Formula; System; Functional; Remark; Result
oxygen vacancy with incorporated fluorine near the interface between amorphous Al2O3 and the amorphous SiO2 beneath it; 0.5 Å into the a-SiO2 from interface 1; HSE06; "one site in one model; not checked against measurements"; energy gain on capture of a free F atom (positive if bound) without change of the charge state 0 3.71 eV
N dangling bond (two Si back-bonds) carrying added F in the interface region of Si3N4 on polar GaN; 1.8 Å inside the a-Si3N4 layer, measured from interface 2 with the N-face (000-1) of GaN; HISS; "one site in one model; the site was built around H, so may be tight; a lower structure may be missing; the passivant doesn't stay bonded at the defect; the defect moves or rebonds away from this site; not checked against measurements"; "energy gain on capture of a free F atom (positive if bound) without change of the charge state -1 3.30 eV; energy released on binding a free F atom with the Fermi level in the middle of the GaN band gap 3.30 eV; binding energy with respect to free atomic fluorine for a Fermi level at the GaN conduction-band edge (positive means favourable) 5.17 eV"
nitrogen dangling bond with three Ga neighbours plus an added F atom, near the interface of SiO2 grown on the polar faces of Al0.25Ga0.75N; distance from interface 2 1.1 Å, within Al0.25Ga0.75N, (000-1) N-face in contact with SiO2; HSE06; "one site in one model; the site was built around H, so may be tight; a lower structure may be missing; not checked against measurements"; "energy gain on capture of a free F atom (positive if bound) without change of the charge state 0 1.91 eV; energy released on binding a free F atom with the Fermi level in the middle of the Al0.25Ga0.75N band gap 1.91 eV"
an S vacancy with added F near the interface of amorphous HfO2 on monolayer MoS2; 1.5 Å into the monolayer MoS2 from interface 1; r²SCAN+rVV10; "one site in one model; not checked against measurements"; "energy gain on capture of a free F atom (positive if bound) without change of the charge state 0 4.53 eV; energy gain on capture of a free F atom (positive if bound) without change of the charge state -2 3.66 eV; F binding energy vs. the free atom, positive when bound, EF at the 1L-MoS2 VBM 5.69 eV; binding energy of F relative to the free atom (positive = bound), Fermi energy at the gap centre of monolayer MoS2 4.83 eV"
an As dangling bond (backed by three Ga) with added F near the interface of HfO2 on GaAs(110); 0.9 Å into the GaAs from interface 1, the upper (110) face of GaAs against HfO2; HISS; "one site in one model; the site was built around H, so may be tight; a lower structure may be missing; the passivant doesn't stay bonded at the defect; the defect moves or rebonds away from this site; not checked against measurements"; "energy gain on capture of a free F atom (positive if bound) without change of the charge state -1 3.93 eV; binding energy (BE) relative to gas-phase atomic F (EF − E_VBM = 0 in GaAs, positive means bound) 4.00 eV; energy released on binding a free F atom with the Fermi level in the middle of the GaAs band gap 4.81 eV; binding energy with respect to free atomic fluorine for a Fermi level at the GaAs conduction-band edge (positive means favourable) 5.62 eV"
oxygen vacancy with incorporated fluorine near the interface between amorphous ZrO2 and the amorphous Al2O3 beneath it; 0.9 Å into the a-Al2O3 from interface 1; r2SCAN; "one site in one model; includes a wider rearrangement of the stack; a lower structure may be missing; not checked against measurements"; "energy released on binding a free F atom, with the Fermi level at the valence-band maximum of amorphous ZrO2 3.62 eV; binding energy of F relative to a free F atom (positive if bound), Fermi level at midgap of amorphous ZrO2 5.62 eV"
O dangling bond (backed by one Si) with added F near the interface of SiO2 on Si(001) (model 3); 5.4 Å into the a-SiO2 from interface 1; HSE06; "one site in one model; the site was built around H, so may be tight; a lower structure may be missing; the passivant doesn't stay bonded at the defect; the defect moves or rebonds away from this site; not checked against measurements"; "energy gain on capture of a free F atom (positive if bound) without change of the charge state -1 2.34 eV; binding energy referenced to a single F atom in vacuum (p-type limit with EF at the Si VBM, positive for exothermic binding) 2.34 eV; binding energy Eb with respect to a free F atom (EF at Si mid-gap, Eb > 0 if bound) 2.34 eV; F detachment energy to a free atom (electron chemical potential at the Si conduction band bottom, positive if bound) 2.34 eV"
N vacancy with added F near the interface of Si3N4 on the polar faces of Al0.25Ga0.75N; in Al0.25Ga0.75N, 3.9 Å from the metal-polar Al0.25Ga0.75N(0001)/Si3N4 interface (no. 1); HISS; "one site in one model; not checked against measurements"; "energy gain on capture of a free F atom (positive if bound) without change of the charge state +2 6.48 eV; energy gain on capture of a free F atom (positive if bound) without change of the charge state +1 4.16 eV; energy gain on capture of a free F atom (positive if bound) without change of the charge state 0 4.74 eV; binding energy (BE) relative to gas-phase atomic F (EF − E_VBM = 0 in Al0.25Ga0.75N, positive means bound) 5.38 eV; energy released on binding a free F atom with the Fermi level in the middle of the Al0.25Ga0.75N band gap 5.20 eV; binding energy with respect to free atomic fluorine for a Fermi level at the Al0.25Ga0.75N conduction-band edge (positive means favourable) 3.97 eV"